Calculations on LaNbSiO in P4/nmm with r2SCAN yield a magnetization M of 0.00 μ_B/atom.
With r2SCAN, we obtain for NpSe3 in P21/m (remark: the magnetic order is undecided) a magnetization M of 0.00 μ_B/atom.
With r2SCAN+rVV10, we obtain for CaAl2SbSe4 in P-3m1 a magnetization M of 0.00 μ_B/atom.
Calculations on CsCoO2 in P212121 with PBE+U yield a magnetization M of 0.00 μ_B/atom.